DFT results

crystal, space group, method, formation energy [eV atom⁻¹]
Ba2CuSi, R3m, r2SCAN, -0.32
LaNi4Ag, F-43m, r2SCAN, -0.14
NaBaH3, Pm-3m, r²SCAN+rVV10, -0.49
CeAuSb, P63/mmc, r²SCAN+rVV10, -0.90
Na2Sc2Si3O10, P-1, r2SCAN, -3.13
ZrS2Cl2, P21/c, HSE06+D3, -1.37
Ba3IrC, Cmcm, r²SCAN+rVV10, -0.15
CaSnI4, C2/m, HSE06+D3, -1.17
RbCeO2F, P4/mmm, r²SCAN+rVV10, -3.27
ThNBr, P4/nmm, r²SCAN+rVV10, -2.27
BaPbTe2, R-3m, r²SCAN+rVV10, -1.27
Sr2CuO2Br, R-3m, r2SCAN, -2.28